First-principles data

We ran DD-PBE0 on HSE06 geometries on the Hf–Mg complex (Hf$_\text{In}$–Mg$_\text{In}$) in bixbyite indium oxide (space group Ia$\bar{3}$) (charge +1, spin 1/2, on the In site with 6 O at a mean 2.18 Å and the In site with 6 O at a mean 2.19 Å, about C1 symmetry, nucleus: Mg with 6 O at 2.12 to 2.20 Å, part of the defect, 2.18 Å from the atom with the most spin) (remark: the isotropic part lacks core polarization) and found that its ²⁵Mg Fermi contact term a$_{iso}$ is 1.99 MHz and its ²⁵Mg axial hyperfine parameter b (A∥ = a + 2b) is -0.23 MHz.
We ran DD-PBE0 on HSE06 geometries on Ga on Mg's site next to interstitial H in MgO (space group Fm-3m) (charge -1, spin 1/2, about C3v symmetry, nucleus: Mg with 1 H at 1.84 Å and 6 O at 2.11 to 2.25 Å, 2.88 Å from the atom with the most spin, mean of 3 alike) (remark: this charge is never the stable one; the isotropic part lacks core polarization) and found that its ²⁵Mg Fermi contact term a$_{iso}$ is -1.72 MHz and its ²⁵Mg axial hyperfine parameter b (A∥ = a + 2b) is -0.38 MHz.